crystal; case; method; remark; result
dangling bond on an N atom bonded to two Si, near the Si2N2O–Si(001) interface; 4.6 Å into the amorphous Si2N2O from interface 1, total charge 0, reaction: N-H + H′2 → N-H′ + HH′; RPBE + transition-state theory with a kT/h prefactor; "one path at one site in one model; more than one step, with one saddle converged; not checked against measurements"; "log10 of the zero-point-corrected forward rate per second (at 125 °C) -5.3; log10 of the zero-point-corrected forward rate per second (at 400 °C) 2.4; log10 of the zero-point-corrected reverse rate per second (at 125 °C) -5.3; log10 of the zero-point-corrected reverse rate per second (at 400 °C) 2.4"
O vacancy near the amorphous SiO2/amorphous InGaZnO4 interface (model 2); 5.4 Å into the amorphous SiO2 from interface 1, total charge 0, reaction: Si-Si + H2 → Si-H + H-Si; HISS + transition-state theory with a kT/h prefactor; "one path at one site in one model; may include a change elsewhere in the stack; not checked against measurements"; "log10 of the zero-point-corrected forward rate per second (at 125 °C) -17.6; log10 of the zero-point-corrected forward rate per second (at 400 °C) -4.9; log10 of the zero-point-corrected reverse rate per second (at 125 °C) -22.5; log10 of the zero-point-corrected reverse rate per second (at 400 °C) -7.8"
near-interfacial N-centered dangling bond (back-bond atoms: 2 Si) in a nitrided-SiO2-on-Si(001) structure; 1.9 Å into the amorphous SiO2 from interface 2, total charge 0, reaction: N-H → bare N + H in a nearby bond; HISS + transition-state theory with a kT/h prefactor; "one path at one site in one model; not checked against measurements"; "log10 of the zero-point-corrected forward rate per second (at 125 °C) -37.4; log10 of the zero-point-corrected forward rate per second (at 400 °C) -16.6; log10 of the zero-point-corrected reverse rate per second (at 125 °C) 0.5; log10 of the zero-point-corrected reverse rate per second (at 400 °C) 5.8"
oxygen atom at a regular site near the amorphous HfO2/amorphous InGaZn4O7 interface; 1.8 Å into the amorphous InGaZn4O7 from interface 1, total charge +1, reaction: O-H → H on another O, sought towards the channel's middle; r2SCAN + transition-state theory with a kT/h prefactor; "one path at one site in one model; not checked against measurements"; "log10 of the zero-point-corrected forward rate per second (at 125 °C) 10.8; log10 of the zero-point-corrected forward rate per second (at 400 °C) 11.9"
a regular In-O bond near the interface of amorphous Al2O3 on bixbyite In2O3(001); 0.3 Å into the amorphous Al2O3 from interface 1, total charge 0, reaction: In-O + H2 → In-H + H-O; r2SCAN + transition-state theory with a kT/h prefactor; "one path at one site in one model; the bonds that change differ from those named; not checked against measurements"; "log10 of the zero-point-corrected forward rate per second (at 125 °C) 10.7; log10 of the zero-point-corrected forward rate per second (at 400 °C) 11.8"
SiO2 on Si0.75Ge0.25(110) strained to Si; Si dangling bond (backed by three Si, a centre of the Pb family) near the interface, 0.7 Å into the Si0.75Ge0.25 from interface 2, total charge 0, reaction: Si-H → bare Si + H in a nearby bond; HISS + transition-state theory with a kT/h prefactor; "one path at one site in one model; the same calculation in HSE06 missed its lab check"; "log10 of the zero-point-corrected forward rate per second (at 125 °C) -24.7; log10 of the zero-point-corrected forward rate per second (at 400 °C) -9.1; log10 of the zero-point-corrected reverse rate per second (at 125 °C) 3.1; log10 of the zero-point-corrected reverse rate per second (at 400 °C) 7.3"
V_O defect in the interface region of a-Al2O3 on a-InGaZn4O7; 1.0 Å into the amorphous InGaZn4O7 from interface 1, total charge +1, reaction: H in the O vacancy → the vacancy + H on a nearby anion; HISS + transition-state theory with a kT/h prefactor; "one path at one site in one model; not checked against measurements"; "log10 of the zero-point-corrected forward rate per second (at 125 °C) -11.5; log10 of the zero-point-corrected forward rate per second (at 400 °C) -1.3; log10 of the zero-point-corrected reverse rate per second (at 125 °C) -6.2; log10 of the zero-point-corrected reverse rate per second (at 400 °C) 1.9"
near-interface Si DB (back bonds to 2 Si + 1 O) in HfO2/SiO2/Si(001) model 2; 0.5 Å into the Si from interface 4, the lower (001) face of Si against SiO2, total charge 0, reaction: Si• + H2 → Si-H + H; r2SCAN + transition-state theory with a kT/h prefactor; "one path at one site in one model; the released atom ends up bonded, not free; the same calculation in HSE06 missed its lab check"; "log10 of the zero-point-corrected forward rate per second (at 125 °C) 2.7; log10 of the zero-point-corrected forward rate per second (at 400 °C) 7.1; log10 of the zero-point-corrected reverse rate per second (at 125 °C) 1.0; log10 of the zero-point-corrected reverse rate per second (at 400 °C) 6.1"
Ge dangling bond with three Ge back-bonds in the near-interface region of Ge(001) covered by GeO2; 0.9 Å into the Ge from interface 1, total charge +1, reaction: Ge-H + H in a bond of the channel → bare Ge + H2; r2SCAN + transition-state theory with a kT/h prefactor; "one path at one site in one model; an end point may not be fully relaxed; more than one step, with one saddle converged; the reactants have a lower arrangement; a lower spin state wasn't relaxed; not checked against measurements"; "log10 of the zero-point-corrected forward rate per second (at 125 °C) 0.9; log10 of the zero-point-corrected forward rate per second (at 400 °C) 6.0"
a Si dangling bond (backed by three N) near the interface of Si3N4 on the polar faces of Al0.25Ga0.75N; 1.0 Å into the amorphous Si3N4 from interface 2, the N face, (000-1), of Al0.25Ga0.75N against Si3N4, total charge 0, reaction: Si• + H2O → Si-OH + H; LC-ωPBE + transition-state theory with a kT/h prefactor; "one path at one site in one model; the released atom ends up bonded, not free; not checked against measurements"; "log10 of the zero-point-corrected forward rate per second (at 125 °C) -1.4; log10 of the zero-point-corrected forward rate per second (at 400 °C) 4.7; log10 of the zero-point-corrected reverse rate per second (at 125 °C) 2.9; log10 of the zero-point-corrected reverse rate per second (at 400 °C) 7.2"
a Si dangling bond (backed by three C) near the interface of SiO2 on the polar faces of 4H-SiC (model 3); 0.6 Å into the 4H-SiC from interface 1, the Si face, (0001), of 4H-SiC against SiO2, total charge +1, reaction: Si-H + H in a bond of the channel → bare Si + H2; r2SCAN + transition-state theory with a kT/h prefactor; "one path at one site in one model; the same calculation in HSE06 missed its lab check"; "log10 of the zero-point-corrected forward rate per second (at 125 °C) -0.2; log10 of the zero-point-corrected forward rate per second (at 400 °C) 5.4; log10 of the zero-point-corrected reverse rate per second (at 125 °C) -0.6; log10 of the zero-point-corrected reverse rate per second (at 400 °C) 5.1"
a Ga dangling bond (backed by two Sb and one O) near the interface of Al2O3 on Ga-terminated GaSb(001); 0.2 Å into the GaSb from interface 1, the upper cation-terminated (001) face of GaSb against Al2O3, total charge 0, reaction: Ga• + H2 → Ga-H + H; LC-ωPBE + transition-state theory with a kT/h prefactor; "one path at one site in one model; the released atom ends up bonded, not free; not checked against measurements"; "log10 of the zero-point-corrected forward rate per second (at 125 °C) -7.6; log10 of the zero-point-corrected forward rate per second (at 400 °C) 1.0"